Computed values

r²SCAN+rVV10 gives monoclinic NpCaBr<sub>6</sub> [No. 12] an energy cost of exfoliation per unit area (ΔE<sub>exf</sub>) of 11.8 meV Å⁻², an E<sub>exf</sub> of 69 meV per atom, a depth of the monolayer valence band maximum below the vacuum level of 7.26 eV and a monolayer electron affinity of 5.60 eV.
r²SCAN+rVV10 predicts that monoclinic IrCo<sub>3</sub>Se<sub>8</sub> [No. 12] has an energy cost of exfoliation per unit area (ΔE<sub>exf</sub>) of 38.8 meV Å⁻², an E<sub>exf</sub> of 138 meV per atom, an exfoliation energy without layer relaxation of 47.4 meV Å⁻², a work function W of the 2D sheet of 5.63 eV and a monolayer thickness t (top to bottom atomic plane) of 2.78 Å.
r²SCAN+rVV10 gives monoclinic C<sub>4</sub>H<sub>18</sub>Ca<sub>2</sub>Cl<sub>4</sub>O<sub>8</sub> [No. 14] an energy cost of exfoliation per unit area (ΔE<sub>exf</sub>) of 23.0 meV Å⁻², an E<sub>exf</sub> of 40 meV per atom, an exfoliation energy without layer relaxation of 40.8 meV Å⁻², a depth of the monolayer valence band maximum below the vacuum level of 6.65 eV and a monolayer electron affinity of 0.99 eV.
r²SCAN+rVV10 gives monoclinic Sn<sub>2</sub>In<sub>2</sub>S<sub>5</sub> [No. 12] an energy cost of exfoliation per unit area (ΔE<sub>exf</sub>) of 20.8 meV Å⁻², an E<sub>exf</sub> of 61 meV per atom and an exfoliation energy without layer relaxation of 26.3 meV Å⁻².
r²SCAN+rVV10 predicts that monoclinic AsPO<sub>4</sub> [No. 11] has an energy cost of exfoliation per unit area (ΔE<sub>exf</sub>) of 25.0 meV Å⁻², an E<sub>exf</sub> of 62 meV per atom, a depth of the monolayer valence band maximum below the vacuum level of 7.46 eV and a monolayer electron affinity of 2.01 eV.
r²SCAN+U+rVV10 predicts that monoclinic MoAgCl<sub>4</sub> [No. 15] has an energy cost of exfoliation per unit area (ΔE<sub>exf</sub>) of 12.1 meV Å⁻², an E<sub>exf</sub> of 51 meV per atom, an exfoliation energy E<sub>exf</sub> referenced to a more stable stacking sequence of 12.7 meV Å⁻² and a depth of the monolayer valence band maximum below the vacuum level of 6.81 eV.
r²SCAN+rVV10 predicts that rhombohedral IrSrBaGe [No. 160] has an energy cost of exfoliation per unit area (ΔE<sub>exf</sub>) of 39.6 meV Å⁻², an E<sub>exf</sub> of 159 meV per atom, a Fermi-level DOS of the isolated layer of 1.29 per eV per atom, an electrostatic potential step across the monolayer of 0.07 eV and a monolayer thickness t (top to bottom atomic plane) of 4.01 Å.
r²SCAN+U+rVV10 gives hexagonal NiO<sub>2</sub> (nickel dioxide) [No. 186] an energy cost of exfoliation per unit area (ΔE<sub>exf</sub>) of 22.6 meV Å⁻², an E<sub>exf</sub> of 50 meV per atom, a depth of the monolayer valence band maximum below the vacuum level of 9.14 eV and a monolayer electron affinity of 6.96 eV.
r²SCAN+rVV10 predicts that rhombohedral TiHSeBr [No. 160] has an energy cost of exfoliation per unit area (ΔE<sub>exf</sub>) of 21.1 meV Å⁻², an E<sub>exf</sub> of 53 meV per atom, an electrostatic potential step across the monolayer of 1.06 eV and a monolayer thickness t (top to bottom atomic plane) of 3.51 Å.
r²SCAN+rVV10 predicts that BaYGa [Cmcm] has an energy cost of exfoliation per unit area (ΔE<sub>exf</sub>) of 41.8 meV Å⁻², an E<sub>exf</sub> of 123 meV per atom, a Fermi-level DOS of the isolated layer of 0.86 per eV per atom, a work function W of the 2D sheet of 2.30 eV and a net magnetic moment of the monolayer of 0.38 μB per formula unit.
r²SCAN+rVV10 predicts that Co2Te [Cmcm] has an energy cost of exfoliation per unit area (ΔE<sub>exf</sub>) of 27.5 meV Å⁻², an E<sub>exf</sub> of 61 meV per atom, a Fermi-level DOS of the isolated layer of 0.65 per eV per atom, a work function W of the 2D sheet of 4.58 eV and a net magnetic moment of the monolayer of 3.14 μB per formula unit.
r²SCAN+rVV10 predicts that Mn2Se2S [R-3m] has an energy cost of exfoliation per unit area (ΔE<sub>exf</sub>) of 22.7 meV Å⁻², an E<sub>exf</sub> of 50 meV per atom, a Fermi-level DOS of the isolated layer of 0.27 per eV per atom and a work function W of the 2D sheet of 5.66 eV.